Calculated properties

gas-phase reaction HfCl4 + Si(OSiH3)3 → HfCl3 + SiCl(OSiH3)3, second reactant: a molecular model of an E′ centre, which is a threefold Si with an unpaired electron; surface modeled: silica by ωB97X-D3(BJ) → reaction entropy ΔSr (298 K, 1 bar) -2.9 J/(mol K)
protonolysis reaction RuF5 + HN(CH3)2 → Ru(N(CH3)2)F4 + HF in the gas phase by ωB97X-D3(BJ) → reaction entropy ΔSr (298 K, 1 bar) -31.3 J/(mol K), ZPE contribution to the enthalpy of reaction -7.5 kJ/mol
protonolysis reaction InF3 + CH3CH(CH3)OH → In(CH3CH(CH3)O)F2 + HF in the gas phase by ωB97X-D3(BJ) → reaction entropy ΔSr (298 K, 1 bar) -28.7 J/(mol K), ZPE contribution to the enthalpy of reaction -6.4 kJ/mol
the gas-phase abstraction Nb((CH3)3CN)(N(CH3)2)3 + CH3 → Nb(CH3C(CH2)(CH3)N)(N(CH3)2)3 + CH4 by ωB97X-D3(BJ) → reaction entropy ΔSr (298 K, 1 bar) 17.9 J/(mol K), ZPE contribution to the enthalpy of reaction 0.4 kJ/mol
ligand-exchange pathway from IrCl(CO)3 + AlI3 to IrI(CO)3 + AlClI2 in the gas phase by ωB97X-D3(BJ) → reaction entropy ΔSr (298 K, 1 bar) 7.5 J/(mol K), ZPE contribution to the enthalpy of reaction 0.2 kJ/mol
ligand-exchange pathway from InH2(CH3) + AlH3 to InH3 + AlH2(CH3) in the gas phase by ωB97X-D3(BJ) → reaction entropy ΔSr (298 K, 1 bar) -0.8 J/(mol K), ZPE contribution to the enthalpy of reaction -1.0 kJ/mol
ligand-exchange pathway from TiHI3 + BH3 to TiH2I2 + BH2I in the gas phase by ωB97X-D3(BJ) → reaction entropy ΔSr (298 K, 1 bar) 26.6 J/(mol K), ZPE contribution to the enthalpy of reaction -3.3 kJ/mol
gas-phase reaction Sn(CH3O)3Cl + CH3OH → Sn(CH3O)4 + HCl by ωB97X-D3(BJ) → reaction entropy ΔSr (298 K, 1 bar) -13.7 J/(mol K), ZPE contribution to the enthalpy of reaction -11.6 kJ/mol
gas-phase reaction ScH2Cl + H2 → ScH3 + HCl by ωB97X-D3(BJ) → reaction entropy ΔSr (298 K, 1 bar) 9.2 J/(mol K), ZPE contribution to the enthalpy of reaction -0.1 kJ/mol
gas-phase abstraction Ir(EtCp)(CO)2 + Cl → Ir(cyclo[C(CHCH3)CHCHCHCH])(CO)2 + HCl by ωB97X-D3(BJ) → reaction entropy ΔSr (298 K, 1 bar) 37.5 J/(mol K), ZPE contribution to the enthalpy of reaction -19.8 kJ/mol
ligand-exchange pathway from HfHF3 + AlH3 to HfH2F2 + AlH2F in the gas phase by ωB97X-D3(BJ) → reaction entropy ΔSr (298 K, 1 bar) 14.6 J/(mol K), ZPE contribution to the enthalpy of reaction 1.9 kJ/mol
gas-phase reaction Ta(NH2)3F2 + NH3 → Ta(NH2)4F + HF by ωB97X-D3(BJ) → reaction entropy ΔSr (298 K, 1 bar) -2.1 J/(mol K), ZPE contribution to the enthalpy of reaction -0.5 kJ/mol